## C₇H₁₂ClNO₆ (space group P1̄, triclinic)
r2SCAN+rVV10 results
size of the Cl NMR quadrupolar coupling CQ: 8.74 MHz
highest Cl NQR frequency: 4.62 MHz

## CsVHP₃O₁₀ (space group C2/c, monoclinic)
r2SCAN+U results
electron effective mass mn* (density of states): 15 m0
NC (300 K): 1.5e+21 cm^-3
energy offset of the next same-spin conduction band: 1.25 eV
valence-band hole effective mass: 24 m0
hole DOS effective mass: 14 m0
NV (300 K): 1.4e+21 cm^-3

## YPt₆Ga₄ (space group P6̄m2, hexagonal)
r²SCAN results
total DOS at the Fermi energy calculated with SOC: 0.41 per eV per atom

## quartz-type BAsO4 (space group P3121)
HSE06 results
calculated band gap: 6.57 eV

## Ti3RhN (space group Pm-3m)
r²SCAN results
wavelength of the reflectance dip: 460 nm
reflectance at the dip minimum: 46 %

## Nb₃WCr₈ (space group P3m1, trigonal)
r²SCAN results
product of resistivity and electron mean free path along the least favourable axis: 27.0 ×10⁻¹⁶ Ω m²

## S₄N₂ (space group P4₂nm, tetragonal)
r2SCAN+rVV10 results
heat of formation: 0.42 eV/atom

## PrNi₂Ge₂ (space group I4/mmm, tetragonal)
r²SCAN results
elastic stiffness constant C11: 218 GPa
elastic stiffness constant C12: 64.0 GPa
elastic stiffness constant C13: 88.2 GPa
elastic stiffness constant C33: 168 GPa
elastic stiffness constant C44: 53.8 GPa
elastic stiffness constant C66: 44.3 GPa

## La₃SnO (space group C2/m, monoclinic)
r2SCAN+rVV10 results
tin electric field gradient (Vzz): -8.03 ×10²¹ V/m²
asymmetry parameter η of the Sn EFG tensor: 0.18
oxygen electric field gradient (Vzz): -1.62 ×10²¹ V/m²
asymmetry parameter η of the O EFG tensor: 0.99
size of the O NMR quadrupolar coupling CQ: 1.00 MHz
highest O NQR frequency: 0.265 MHz

## LaMnPoO₆ (space group C2/c, monoclinic)
HSE06 results
calculated band gap: 2.03 eV

## CPONCl₂ (space group P2₁/c, monoclinic)
r2SCAN+rVV10 results
CBM effective mass: 3.80 m0

## Sb₄AsTe₇ (space group P3̄m1, trigonal)
r2SCAN+rVV10 results
imaginary dielectric function ε2 (interband only) at 3 eV: 9.6
imaginary dielectric function ε2 (interband only) at 5 eV: 2.1